compound; symmetry; functional; result
KAc₄F₁₃; I4̄; r2SCAN meta-GGA; "shortest Ac–F bond length 2.50 Å; smallest fluorine–fluorine separation d_min 2.57 Å; shortest K–F bond length 2.61 Å"
VCo2Ni8; C2/m; r2SCAN meta-GGA; "smallest cobalt–cobalt separation d_min 2.42 Å; smallest nickel–nickel separation d_min 2.44 Å; shortest V–Ni bond length 2.46 Å"
Nb4NiSi; I422; r2SCAN meta-GGA; "shortest Ni–Si bond length 2.50 Å; shortest Nb–Ni bond length 2.64 Å"
CsRbTl₂Cl₄; P2/m; r2SCAN+rVV10; "shortest Tl–Cl bond length 3.18 Å; shortest Rb–Cl bond length 3.30 Å; shortest Cs–Cl bond length 3.37 Å"
LiNi₂TeO₆; R3; r2SCAN+U; "shortest Te–O bond length 1.92 Å; shortest Ni–O bond length 1.95 Å; shortest Li–O bond length 2.00 Å"
NaAc₂TaS₆; R3̄; r2SCAN+rVV10; "shortest Ta–S bond length 2.43 Å; shortest Na–S bond length 2.67 Å; shortest Ac–S bond length 2.95 Å"
Pd5B2; C2/c; r2SCAN meta-GGA; shortest Pd–B bond length 2.12 Å
Nb₅WMn₄; P4/mmm; r2SCAN meta-GGA; "shortest Nb–Mn bond length 2.66 Å; shortest Nb–W bond length 2.75 Å"
Ca₂AgZn₃Sn₄; P4̄m2; r2SCAN meta-GGA; "shortest Zn–Sn bond length 2.56 Å; shortest Ag–Sn bond length 2.76 Å; shortest Ca–Sn bond length 3.39 Å"
C34H28CoN4O10; P-1; r2SCAN+rVV10; "shortest H–O bond length 0.99 Å; shortest H–C bond length 1.08 Å; shortest N–H bond length 1.09 Å; shortest C–O bond length 1.25 Å; smallest carbon–carbon separation d_min 1.34 Å; shortest N–C bond length 1.34 Å"
Zr₂Co₁₂B₇; P6̄; r2SCAN meta-GGA; "shortest Co–B bond length 1.97 Å; shortest Zr–B bond length 2.59 Å"
TlCa₂BiCl₈; P2/m; r2SCAN+rVV10; "shortest Ca–Cl bond length 2.69 Å; shortest Bi–Cl bond length 2.70 Å; shortest Tl–Cl bond length 3.03 Å"
ScRuGa₂; Fm3̄m; r2SCAN meta-GGA; "shortest Ru–Ga bond length 2.71 Å; shortest Sc–Ga bond length 2.71 Å"
La₂PdAl₂; C2/m; r2SCAN meta-GGA; "shortest Pd–Al bond length 2.57 Å; shortest La–Pd bond length 3.17 Å; shortest La–Al bond length 3.18 Å"
Ti₄InBiN₂; P6̄m2; r2SCAN meta-GGA; "shortest Ti–N bond length 2.11 Å; shortest Ti–Bi bond length 2.97 Å; shortest Ti–In bond length 3.02 Å"
Na₃ScPa₂Te₆; C2/m; r2SCAN+rVV10; "shortest Sc–Te bond length 2.99 Å; shortest Pa–Te bond length 3.10 Å; shortest Na–Te bond length 3.15 Å"
RbIrHCl6; Pm; r2SCAN+rVV10; "shortest H–Cl bond length 1.40 Å; shortest Ir–Cl bond length 2.31 Å; shortest Rb–Cl bond length 3.37 Å"
Cs₃NaAu₂As₂; Pm; r2SCAN+rVV10; "shortest Au–As bond length 2.48 Å; shortest Na–Au bond length 3.18 Å; shortest Cs–As bond length 3.50 Å; shortest Cs–Na bond length 3.61 Å"
AlCr2VO6; R3; r2SCAN+U; "shortest Al–O bond length 1.86 Å; shortest Cr–O bond length 1.96 Å; shortest V–O bond length 1.97 Å"
YCrWO6; P-31c; r2SCAN+U; "shortest W–O bond length 1.92 Å; shortest Cr–O bond length 1.98 Å; shortest Y–O bond length 2.29 Å"
Pu₂Br₄F; R3̄m; r2SCAN+rVV10; "shortest Pu–F bond length 2.25 Å; shortest Pu–Br bond length 3.07 Å"
pyrochlore Ce₂Hf₂O₇; -; r2SCAN+U; "shortest Hf–O bond length 2.08 Å; shortest Ce–O bond length 2.32 Å"
MgNi₄As₂; P4₂/mnm; r2SCAN meta-GGA; "shortest Ni–As bond length 2.31 Å; shortest Mg–As bond length 2.76 Å"
VCrB4; P6/mmm; r2SCAN meta-GGA; "smallest boron–boron separation d_min 1.72 Å; shortest V–B bond length 2.30 Å; shortest Cr–B bond length 2.31 Å"